Computed values

## TiC (Fm-3m), I trapped at a vacancy of Ti
RPBE on rescaled r2SCAN geometries results
remark: not checked against measurements; the small cell strains the interstitial, raising its energy; the lone vacancy reconstructs, with host C displaced off the lattice sites
log10 of the vacancy-to-host-atom ratio at which half of the iodine is trapped at 100 °C: -64.1
log10 of the vacancy-to-host-atom ratio at which half of the iodine is trapped at 400 °C: -35.0
log10 of the vacancy-to-host-atom ratio at which half of the iodine is trapped at 800 °C: -21.4

## tantalum mononitride (TaN) (P-6m2), one I atom captured by the Ta monovacancy
PBEsol on rescaled r2SCAN geometries results
remark: not checked against measurements; the small cell strains the interstitial, raising its energy
log10 of the vacancy-to-host-atom ratio at which half of the iodine is trapped at 100 °C: -147.7
log10 of the vacancy-to-host-atom ratio at which half of the iodine is trapped at 400 °C: -82.0
log10 of the vacancy-to-host-atom ratio at which half of the iodine is trapped at 800 °C: -51.5